Computed values

According to r²SCAN, Cr on Ga's site in zinc-blende GaSb [F-43m] (in its lowest form at each charge) (remark: not checked against measurements) has a defect relaxation volume in charge state -1 at EF = E_VBM of 2.5 Å³, a defect relaxation volume in charge state -1 at EF = E_CBM of -20.1 Å³, a (dE_f/dε_∥)_min over orientations, (001) biaxial strain, tension positive, q = -1, EF = E_VBM of -68 meV/%, a largest (most positive) strain derivative of the formation energy among defect orientations, (001) biaxial tension, charge state -1, Fermi level at the valence band maximum of 19 meV/%, a strain sensitivity of the defect formation energy under [110] uniaxial tensile stress, signed minimum over orientations (q = -1, Fermi level at VBM) of -33 meV/% and a max ∂E_form/∂ε for [110] uniaxial stress, tension positive, maximum taken over orientations, charge state q = -1, εF = VBM of 9 meV/%. According to RPBE, the Zr_{Co} defect in fcc Co (remark: this method missed its lab check) has a relaxation volume of 10.0 Å³, a strain derivative of the formation energy under tensile biaxial strain in the (111) plane of -172 meV/% and a strain coefficient of the formation energy for uniaxial stress along [100], tension positive of -32 meV/%. According to r²SCAN, Si on Hf's site next to interstitial H in HfSiO4 [I41/amd] (in its lowest form at each charge) (remark: not checked against measurements) has a defect relaxation volume in charge state +1 at EF = E_VBM of -5.4 Å³, a defect relaxation volume in charge state +1 at EF = E_CBM of -1.4 Å³, a dE_f/dε_∥ ((001) biaxial strain, tension positive, charge state +1, EF = E_VBM) of 284 meV/%, a strain sensitivity of the defect formation energy under [100] uniaxial tensile stress, signed minimum over orientations (q = +1, Fermi level at VBM) of 57 meV/% and a max ∂E_form/∂ε for [100] uniaxial stress, tension positive, maximum taken over orientations, charge state q = +1, εF = VBM of 213 meV/%. According to r²SCAN, interstitial C at the 30° Shockley partial in C [Fd-3m] (Burgers vector 1/6⟨112⟩, line along ⟨110⟩, glide plane (111), core structure: glide set, with its core atoms paired along the line, one defect per 10.1 Å of line) has a bulk defect relaxation volume (q = 0) of 10.9 Å³. According to HSE, Al on Si's site next to S on Si's site in diamond cubic Si [Fd-3m] (in its lowest form at each charge) has a defect relaxation volume for q = 0 of 4.9 Å³, a biaxial strain coefficient of the defect formation energy ((001) plane, tensile positive), lowest value over all orientations, charge state 0 of -49 meV/%, a biaxial strain coefficient of the defect formation energy ((001) plane, tensile positive), highest value over all orientations, charge state 0 of -14 meV/%, a dE_f/dε for uniaxial stress ∥ [110] (ε > 0 in tension, q = 0, min. over orientations) of -59 meV/% and a highest slope of formation energy vs. tensile strain among defect orientations, uniaxial stress along [110], charge 0 of 13 meV/%. According to r²SCAN, beryllium replacing silicon complexed with vanadium replacing silicon in 4H-SiC [P6_3mc, hexagonal] (most stable configuration of each charge state) (remark: not checked against measurements) has a defect relaxation volume in charge state -1 at EF = E_VBM of 1.0 Å³, a defect relaxation volume in charge state -1 at EF = E_CBM of 0.6 Å³, a dE_f/dε_∥ ((001) biaxial strain, tension positive, charge state -1, EF = E_VBM) of -41 meV/%, a strain sensitivity of the defect formation energy under [100] uniaxial tensile stress, signed minimum over orientations (q = -1, Fermi level at VBM) of -34 meV/% and a max ∂E_form/∂ε for [100] uniaxial stress, tension positive, maximum taken over orientations, charge state q = -1, εF = VBM of -8 meV/%. According to DD-r2SCAN, Mg on Hf's site next to Y on Hf's site in monoclinic HfO2 [P21/c] (in its lowest form at each charge) (remark: the pair may not be bound; not checked against measurements) has a defect relaxation volume in charge state -3 at EF = E_VBM of 12.0 Å³, a defect relaxation volume in charge state -3 at EF = E_CBM of 8.2 Å³, a dE_f/dε_∥ ((001) biaxial strain, tension positive, charge state -3, EF = E_VBM) of -223 meV/% and a linear coefficient of E_f(ε) for uniaxial stress in the [100] direction, ε > 0 in tension, charge state -3, εF at the VBM of -191 meV/%. According to HSEsol, the Mg_{Al}–Ti_{Al} pair in w-AlN (most stable configuration of each charge state) (remark: not checked against measurements) has a defect relaxation volume in charge state -1 at EF = E_VBM of 9.1 Å³, a defect relaxation volume in charge state -1 at EF = E_CBM of 2.3 Å³, a dE_f/dε_∥ ((001) biaxial strain, tension positive, charge state -1, EF = E_VBM) of -373 meV/%, a strain sensitivity of the defect formation energy under [100] uniaxial tensile stress, signed minimum over orientations (q = -1, Fermi level at VBM) of -134 meV/% and a max ∂E_form/∂ε for [100] uniaxial stress, tension positive, maximum taken over orientations, charge state q = -1, εF = VBM of -126 meV/%. According to HSE, the Ru_{i} defect in anatase (TiO2) (at the global minimum of its migration energy profile) (remark: not checked against measurements) has a defect relaxation volume in charge state +2 at EF = E_VBM of 11.3 Å³ and a defect relaxation volume in charge state +2 at EF = E_CBM of 10.8 Å³. According to r²SCAN, the F_{O}–Ga_{Zr} pair in monoclinic ZrO2 [P2_1/c, monoclinic] (most stable configuration of each charge state) (remark: not checked against measurements) has a defect relaxation volume in charge state -2 at EF = E_VBM of 14.3 Å³, a defect relaxation volume in charge state -2 at EF = E_CBM of 14.0 Å³, a dE_f/dε_∥ ((001) biaxial strain, tension positive, charge state -2, EF = E_VBM) of -181 meV/% and a linear coefficient of E_f(ε) for uniaxial stress in the [100] direction, ε > 0 in tension, charge state -2, εF at the VBM of -151 meV/%. According to r²SCAN, interstitial C next to a vacancy of Ni in Ni3Si [Pm-3m] has a ΔV_rel, 216-site supercell of 4.6 Å³, a shortest defect–Ni distance of 1.78 angstrom, an offset of the C atom from the centre of the vacant lattice site of 1.57 angstrom and a net atomic charge of the C defect atom from Bader analysis of -0.72 e. At the r²SCAN level, Br bound to the Ti vacancy in TiSi [Pnma, orthorhombic] (Br with 4 Si and 4 Ti neighbors, host Si shifted off the regular lattice positions) (remark: rough, from a coarse k-mesh) shows a relaxation volume of 9.1 Å³. At the GGA-PBEsol level, the N_{i} defect in θ-Al2O3 [C2/m, monoclinic] (at the global minimum of its migration energy profile) (remark: a rival form or path lies close; not checked against measurements) shows a defect relaxation volume in charge state -3 at EF = E_VBM of 14.8 Å³ and a defect relaxation volume in charge state -3 at EF = E_CBM of -6.7 Å³. At the r²SCAN level, He trapped at a vacancy of Ir in IrO2 [P42/mnm] (He next to 6 O) (remark: rough, from a coarse k-mesh) shows a relaxation volume of 0.1 Å³. According to DD-r2SCAN, the Ca_{Ga}–Ge_{Ga} pair in β-Ga2O3 [C2/m, monoclinic] (most stable configuration of each charge state) (remark: not checked against measurements) has a defect relaxation volume in charge state +1 at EF = E_VBM of 12.2 Å³ and a defect relaxation volume in charge state +1 at EF = E_CBM of 19.3 Å³. At the DD-r2SCAN level, the Ga_{Mg}–V_{Mg} pair in rock-salt MgO (most stable configuration of each charge state) (remark: not checked against measurements) shows a defect relaxation volume in charge state -1 at EF = E_VBM of 0.4 Å³, a defect relaxation volume in charge state -1 at EF = E_CBM of -10.0 Å³, a (dE_f/dε_∥)_min over orientations, (001) biaxial strain, tension positive, q = -1, EF = E_VBM of -12 meV/%, a largest (most positive) strain derivative of the formation energy among defect orientations, (001) biaxial tension, charge state -1, Fermi level at the valence band maximum of 5 meV/%, a strain sensitivity of the defect formation energy under [110] uniaxial tensile stress, signed minimum over orientations (q = -1, Fermi level at VBM) of -6 meV/% and a max ∂E_form/∂ε for [110] uniaxial stress, tension positive, maximum taken over orientations, charge state q = -1, εF = VBM of 11 meV/%. According to HSE, the W_{Hf}–V_{O} pair in HfZrO4 [Pc, monoclinic] (atomically ordered alloy, global-minimum geometry for each charge state q) (remark: the spin is unsure; not checked against measurements) has a defect relaxation volume in charge state +2 at EF = E_VBM of -5.1 Å³, a defect relaxation volume in charge state +2 at EF = E_CBM of -1.6 Å³, a dE_f/dε_∥ ((001) biaxial strain, tension positive, charge state +2, EF = E_VBM) of 36 meV/% and a linear coefficient of E_f(ε) for uniaxial stress in the [100] direction, ε > 0 in tension, charge state +2, εF at the VBM of -38 meV/%. At the HSE level, interstitial Br in zinc-blende AlAs [F-43m] (in the lowest form on its migration path) (remark: not checked against measurements) shows a defect relaxation volume in charge state +1 at EF = E_VBM of 26.1 Å³ and a defect relaxation volume in charge state +1 at EF = E_CBM of 22.6 Å³. According to r²SCAN, F bound to the C vacancy in Ta2AlC [P6_3/mmc, hexagonal] (3 Ta and 3 Al around the fluorine atom) (remark: rough, from a coarse k-mesh) has a relaxation volume of 3.1 Å³. At the r²SCAN level, the As_{N}–Li_{i} pair in alpha-GaN (most stable configuration of each charge state) (remark: the pair may not be bound; not checked against measurements) shows a defect relaxation volume in charge state +2 at EF = E_VBM of 22.8 Å³, a defect relaxation volume in charge state +2 at EF = E_CBM of 34.2 Å³, a dE_f/dε_∥ ((001) biaxial strain, tension positive, charge state +2, EF = E_VBM) of -450 meV/%, a strain sensitivity of the defect formation energy under [100] uniaxial tensile stress, signed minimum over orientations (q = +2, Fermi level at VBM) of -181 meV/% and a max ∂E_form/∂ε for [100] uniaxial stress, tension positive, maximum taken over orientations, charge state q = +2, εF = VBM of -137 meV/%. At the DD-r2SCAN level, C on N's site next to a vacancy of N in Si2N2O [Cmc21] (in the lowest form on its migration path) (remark: a rival form or path lies close; not checked against measurements) shows a defect relaxation volume for q = 0 of 1.6 Å³. According to HSE, interstitial Ir in zinc-blende GaAs [F-43m] (in its lowest form at each charge) has a defect relaxation volume in charge state -1 at EF = E_VBM of 17.0 Å³, a defect relaxation volume in charge state -1 at EF = E_CBM of -1.7 Å³, a (dE_f/dε_∥)_min over orientations, (001) biaxial strain, tension positive, q = -1, EF = E_VBM of -102 meV/%, a largest (most positive) strain derivative of the formation energy among defect orientations, (001) biaxial tension, charge state -1, Fermi level at the valence band maximum of -62 meV/%, a strain sensitivity of the defect formation energy under [110] uniaxial tensile stress, signed minimum over orientations (q = -1, Fermi level at VBM) of -59 meV/% and a max ∂E_form/∂ε for [110] uniaxial stress, tension positive, maximum taken over orientations, charge state q = -1, εF = VBM of -30 meV/%. According to r²SCAN, one chlorine atom captured by a single vacancy in Ag [Fm-3m, cubic] (chlorine with 12 Ag in its first coordination shell) (remark: rough, from a coarse k-mesh) has a relaxation volume of 3.6 Å³. At the DD-r2SCAN level, the Be_{B}–Mg_{B} pair in BN [F-43m, cubic] (most stable configuration of each charge state) (remark: not checked against measurements) shows a defect relaxation volume in charge state -1 at EF = E_VBM of 12.4 Å³, a defect relaxation volume in charge state -1 at EF = E_CBM of 11.8 Å³, a (dE_f/dε_∥)_min over orientations, (001) biaxial strain, tension positive, q = -1, EF = E_VBM of -526 meV/%, a largest (most positive) strain derivative of the formation energy among defect orientations, (001) biaxial tension, charge state -1, Fermi level at the valence band maximum of -445 meV/%, a strain sensitivity of the defect formation energy under [110] uniaxial tensile stress, signed minimum over orientations (q = -1, Fermi level at VBM) of -282 meV/% and a max ∂E_form/∂ε for [110] uniaxial stress, tension positive, maximum taken over orientations, charge state q = -1, εF = VBM of -168 meV/%.